Computed values

When Co2NiFe (space group P4/mmm) is calculated with PBE, the energy of mixing from Ni3Fe and Co3Fe in the Pm-3m structure is -9.968 meV/atom, the Poisson's ratio (Hill average) is 0.297, the longitudinal speed of sound in a polycrystal is 6.085 km/s, the transverse speed of sound in a polycrystal is 3.271 km/s and the elastic Debye temperature is 487.3 K.